Q: What does r2SCAN + T-matrix and Boltzmann transport give for Ca on In's site in ZnInGaO4 (R3m) (ordered model, charge -1, no free-carrier scattering, 1e20 defects/cm³) (remark: this method missed its lab check on dopants that give free carriers; the defect's scattering is probably a little low; the real, disordered material conducts heat much less well)?
A: The mean phonon-defect scattering rate at 0.5 THz (force-constant perturbation only) is 0.0046 ns⁻¹, the mean phonon-defect scattering rate at 1 THz (force-constant perturbation only) is 0.065 ns⁻¹, the mean phonon-defect scattering rate at 1.5 THz (force-constant perturbation only) is 0.32 ns⁻¹, the mean phonon-defect scattering rate at 2 THz (force-constant perturbation only) is 32 ns⁻¹, the mean phonon-defect scattering rate at 3 THz (force-constant perturbation only) is 24 ns⁻¹ and the mean phonon-defect scattering rate at 4 THz (force-constant perturbation only) is 16 ns⁻¹.

Q: What does r2SCAN+rVV10 give for the reaction [C4H12NSi]* + Ru(acac)2(CO)2 → [C4H12NSi]Ru(acac)2(CO)* + CO (Ru(acac)2(CO)2 = bis(acetylacetonato)dicarbonylruthenium) at a full inhibitor layer of bis(dimethylamino)dimethylsilane (bound by SiMe2(NMe2)2 + H* → SiC4H12N* + C2H7N; 0.7 per nm²) on SiOCH, modeled as methylated amorphous SiO2 with 2.8 Si-CH3 and 1.4 OH per nm² (1.45 nm² surface unit cell) (remark: not checked against measurements; one patch of a glass that a learned potential made; the slab may have a lower form)?
A: The transition-state energy referenced to the reactants at infinite separation is 1.44 eV, the activation barrier from the adsorbed state is 2.26 eV, the reaction energy to the adsorbed products, relative to the separated reactants is 0.31 eV and the reaction energy from the separated reactants to the separated products is 0.47 eV.